Simulation summary

[r2SCAN meta-GGA] Yb5Pt3 (#193): unscreened plasma energy of free electrons = 1.77 eV, least unscreened plasma energy over polarisations = 1.55 eV, lowest plasmon = 11.40 eV, plasmonic quality −ε1/ε2 at 633 nm = 0.00, sunlight absorbed by an opaque piece = 42 %, daylight through a 10 nm film = 22 %
[r2SCAN meta-GGA] YSc2S (#160): unscreened plasma energy of free electrons = 1.85 eV, least unscreened plasma energy over polarisations = 1.61 eV, lowest plasmon = 12.47 eV, plasmonic quality −ε1/ε2 at 633 nm = 0.22, sunlight absorbed by an opaque piece = 46 %, daylight through a 10 nm film = 32 %
[r2SCAN meta-GGA] Ti3W (Cmcm): unscreened plasma energy of free electrons = 3.59 eV, least unscreened plasma energy over polarisations = 3.53 eV, lowest plasmon = 19.48 eV, plasmonic quality −ε1/ε2 at 633 nm = 0.16, sunlight absorbed by an opaque piece = 38 %, daylight through a 10 nm film = 29 %
[r2SCAN meta-GGA] Mg14ZnIn (#123): unscreened plasma energy of free electrons = 7.28 eV, lowest plasmon = 11.10 eV, plasmonic quality −ε1/ε2 at 633 nm = 3.0, sunlight absorbed by an opaque piece = 10 %, daylight through a 10 nm film = 23 %, width of hyperbolic range = 0.00 eV
[r2SCAN meta-GGA] CrZn8 (#139): unscreened plasma energy of free electrons = 6.96 eV, least unscreened plasma energy over polarisations = 6.51 eV, lowest plasmon = 13.05 eV, plasmonic quality −ε1/ε2 at 633 nm = 0.69, sunlight absorbed by an opaque piece = 26 %, daylight through a 10 nm film = 16 %
[r2SCAN meta-GGA] Ba2Pd6ZnGe (#12): unscreened plasma energy of free electrons = 2.86 eV, least unscreened plasma energy over polarisations = 2.49 eV, sunlight absorbed by an opaque piece = 48 %, daylight through a 10 nm film = 25 %, width of hyperbolic range = 0.00 eV, mean interband ε2 from 800 to 2500 nm = 22
[r2SCAN meta-GGA] Ti4C2ON (#166): unscreened plasma energy of free electrons = 5.40 eV, least unscreened plasma energy over polarisations = 4.06 eV, lowest plasmon = 12.18 eV, plasmonic quality −ε1/ε2 at 633 nm = 0.34, sunlight absorbed by an opaque piece = 43 %, daylight through a 10 nm film = 60 %
[r2SCAN meta-GGA] MnCo5Ga4 (P4/mmm): unscreened plasma energy of free electrons = 3.96 eV, least unscreened plasma energy over polarisations = 2.38 eV, lowest plasmon = 18.31 eV, sunlight absorbed by an opaque piece = 48 %, daylight through a 10 nm film = 30 %, width of hyperbolic range = 0.00 eV
[r2SCAN meta-GGA] Mg3Au2Zn2 (#65): unscreened plasma energy of free electrons = 7.40 eV, least unscreened plasma energy over polarisations = 6.07 eV, lowest plasmon = 10.48 eV, plasmonic quality −ε1/ε2 at 633 nm = 1.4, sunlight absorbed by an opaque piece = 18 %, daylight through a 10 nm film = 23 %
[r2SCAN meta-GGA] Ta6VOs (#139): unscreened plasma energy of free electrons = 5.66 eV, least unscreened plasma energy over polarisations = 4.43 eV, lowest plasmon = 22.58 eV, plasmonic quality −ε1/ε2 at 633 nm = 0.03, sunlight absorbed by an opaque piece = 38 %, daylight through a 10 nm film = 22 %
[r2SCAN+rVV10] Sn5BiSb4 (#139): unscreened plasma energy of free electrons = 8.37 eV, least unscreened plasma energy over polarisations = 8.25 eV, lowest plasmon = 4.99 eV, width of clear window above plasmon = 0.00 eV, plasmonic quality −ε1/ε2 at 633 nm = 1.8, sunlight absorbed by an opaque piece = 15 %
[r2SCAN meta-GGA] Mo5B3 (#140): unscreened plasma energy of free electrons = 5.67 eV, least unscreened plasma energy over polarisations = 5.47 eV, plasmonic quality −ε1/ε2 at 633 nm = 0.42, sunlight absorbed by an opaque piece = 33 %, daylight through a 10 nm film = 26 %, width of hyperbolic range = 0.00 eV
[r2SCAN meta-GGA] BaLaAg4 (#47): unscreened plasma energy of free electrons = 4.03 eV, least unscreened plasma energy over polarisations = 3.34 eV, lowest plasmon = 8.80 eV, plasmonic quality −ε1/ε2 at 633 nm = 0.71, sunlight absorbed by an opaque piece = 38 %, daylight through a 10 nm film = 43 %
[r2SCAN meta-GGA] Y4InGe3 (#25): unscreened plasma energy of free electrons = 3.41 eV, least unscreened plasma energy over polarisations = 1.93 eV, lowest plasmon = 14.17 eV, sunlight absorbed by an opaque piece = 53 %, daylight through a 10 nm film = 30 %, width of hyperbolic range = 0.00 eV
[r2SCAN meta-GGA] BaPdZnIn2 (#129): unscreened plasma energy of free electrons = 4.27 eV, least unscreened plasma energy over polarisations = 2.66 eV, lowest plasmon = 10.43 eV, plasmonic quality −ε1/ε2 at 633 nm = 0.94, sunlight absorbed by an opaque piece = 33 %, daylight through a 10 nm film = 38 %
[r2SCAN meta-GGA] Hf3Ti (#194): unscreened plasma energy of free electrons = 3.87 eV, lowest plasmon = 16.56 eV, sunlight absorbed by an opaque piece = 42 %, daylight through a 10 nm film = 17 %, width of hyperbolic range = 0.00 eV, mean interband ε2 from 800 to 2500 nm = 34